DFT results

At the DFT (r2SCAN) level, Ca6Mg23 (space group No. 225) shows a shear modulus μ of 19.9 GPa, an elastic modulus of 49.6 GPa, a Poisson's coefficient ν of 0.25, a ρ of 1.72 g cm⁻³, a B of 32.9 GPa and a universal anisotropy index A^U of 0.95.

According to DFT (r2SCAN), BaPd4In6 (space group No. 187) (remark: metallic, and in good metals electrons carry most of the heat) has a Pugh's ratio B/G of 2.60, a speed of longitudinal sound waves of 3.86 km s⁻¹, a sound velocity vT (shear mode) of 1.94 km s⁻¹, an average acoustic velocity of 2.18 km s⁻¹, a ΘD of 233 K and a minimal lattice thermal conductivity (k_min) of 0.55 W/(m K).

At the DFT (r2SCAN) level, LaIrGaN (space group P4/nmm) shows a La 5d contribution to N(EF) in states per eV per La atom of 0.23, a La 4f contribution to N(EF) in states per eV per La atom of 0.042, an Ir 5d contribution to N(EF) in states per eV per Ir atom of 0.62, a Ga 4s contribution to N(EF) in states per eV per Ga atom of 0.030, a Ga 4p contribution to N(EF) in states per eV per Ga atom of 0.25 and a N 2p contribution to N(EF) in states per eV per N atom of 0.088.

At the DFT (r2SCAN) level, Mg6GaGe2 (space group Immm) shows a Ga 4s contribution to N(EF) in states per eV per Ga atom of 0.015, a Ga 4p contribution to N(EF) in states per eV per Ga atom of 1.01, a Ge 4s contribution to N(EF) in states per eV per Ge atom of 0.008 and a Ge 4p contribution to N(EF) in states per eV per Ge atom of 0.51.

At the r2SCAN+rVV10 level, RbCuTe (space group No. 12) shows an electron DOS effective mass of 0.24 m_0, a Nc at 300 K of 3e+18 cm^-3, a spacing of the two lowest CBs of 0.07 eV, an effective mass of holes of 0.47 m_0, a m*_DOS,h of 1.4 m_0 and a Nv at 300 K of 4.1e+19 cm^-3.

According to DFT (r2SCAN), MgScGaS4 (space group No. 62) has a principal EFG component Vzz at the Mg site of 0.135 ×10²¹ V/m², an asymmetry parameter of the electric field gradient at Mg of 0.51, a Mg quadrupolar coupling magnitude of 0.650 MHz, a highest NQR transition frequency for Mg of 0.186 MHz, a principal EFG component Vzz at the Sc site of 0.57 ×10²¹ V/m² and an asymmetry parameter of the electric field gradient at Sc of 0.84.

At the r2SCAN+rVV10 level, C14H9F5N2O2 (space group No. 4) shows a mh* along a of 6.2 m_0 and a hole effective mass along [010] of 40 m_0.

At the DFT (r2SCAN) level, Ti6ZnBi (space group P-6m2) shows an enthalpy of formation of -0.10 eV/atom.

According to r2SCAN+U+rVV10, KInVCl6 (space group P-31c) has an E(VB) − E(VB−1) in the spin channel of the valence-band maximum of 0.00 eV.

According to DFT (r2SCAN), VSe3 (space group P21/m) has a mean V spin magnetic moment including the spin polarization it induces of 1.05 Bohr magnetons.

According to r2SCAN with spin–orbit coupling, CdP2O6 (space group C2/c) has a r2SCAN band gap with spin-orbit coupling of 4.93 eV.

According to DFT (r2SCAN), Ca2Au3GaAl4 (space group P-4m2) has a bare plasma frequency ωpl of 5.66 eV, a root mean square (RMS) electron velocity on the Fermi surface of 7.84 ×10⁵ m/s, an interconnect figure of merit ρλ of 12.4 ×10⁻¹⁶ Ω m², a smallest principal plasma frequency of 4.16 eV, a maximum plasma energy ħω_p of 6.28 eV and a ρλ product along the best axis of 10.1 ×10⁻¹⁶ Ω m².

At the DFT (r2SCAN) level, VFe2Ir5 (space group No. 42) shows a volume of 13.6 Å^3/atom.

According to DFT (r2SCAN), WMn2P12 (space group No. 15) has an electron DOS effective mass of 2.1 m_0, a Nc at 300 K of 7.6e+19 cm^-3, a spacing of the two lowest CBs of 0.63 eV, an effective mass of holes of 1.1 m_0, a m*_DOS,h of 1.0 m_0 and a Nv at 300 K of 2.7e+19 cm^-3.

At the r2SCAN+rVV10 level, C21H13NOS2 (space group No. 2) shows an electron DOS effective mass of 4.0 m_0, a Nc at 300 K of 2e+20 cm^-3, a spacing of the two lowest CBs of 0.26 eV, an effective mass of holes of 7.2 m_0, a m*_DOS,h of 5.2 m_0 and a Nv at 300 K of 3e+20 cm^-3.

According to r2SCAN shifted to the HSE06 gap, CsUO3F (space group P21/m) has a threshold energy for direct absorption of 1 per micrometer of 4.07 eV, a computed absorption threshold measured from the band-gap energy of 0.07 eV, a threshold energy for direct absorption of 10 per micrometer of 4.25 eV, an α at 589 nm (direct transitions only) of 0.00 per μm and a photovoltaic efficiency limit of a 0.5 μm film from direct optical transitions of 0.0 %.

According to DFT (r2SCAN), CuZnPu2O8 (space group No. 65) has a magnetic moment per atom of 0.25 μB/atom.

At the r2SCAN+rVV10 level, Cd4AsTe2I (space group No. 121) shows a n(Cd 4d) per atom summed over filled states of 10, a normalized first moment of the occupied Cd 4d projected density of states about the VBM of -8.22 eV, a n(As 4s) per atom summed over filled states of 1.8, a normalized first moment of the occupied As 4s projected density of states about the VBM of -9.94 eV, a n(As 4p) per atom summed over filled states of 4.6 and a normalized first moment of the occupied As 4p projected density of states about the VBM of -1.40 eV.

At the r2SCAN+rVV10 level, C15H8OCl4 (space group No. 1) shows an average electron effective mass of 5.50 m_0.

At the r2SCAN with spin–orbit coupling level, HgHfGeO5 (space group No. 15) shows an energy separation of the spin-split valence bands of 0.00 meV, a coefficient α of the SOC-induced valence-band spin splitting of 0.00 eV Å, a conduction-band spin splitting of 0.00 meV and a spin-splitting coefficient αCB of 0.00 eV Å.

According to DFT (r2SCAN), TaNb14Rh (space group No. 65) has a CIELAB lightness L* of 82, a CIELAB red-green coordinate a* of 1, a CIELAB b* of 4 and a chroma C* of 4.

At the r2SCAN+rVV10 level, Ag2SnSe2S (space group No. 36) shows an average electron effective mass of 0.08 m_0.

According to DFT (r2SCAN), YSc2RhPd2Sn3 (space group Amm2) has a ρ × λ (worst axis) of 88.2 ×10⁻¹⁶ Ω m².

At the DFT (r2SCAN) level, BaAgAu4Sn2 (space group No. 166) shows a density of states at the Fermi energy including spin-orbit interaction of 0.25 per eV per atom.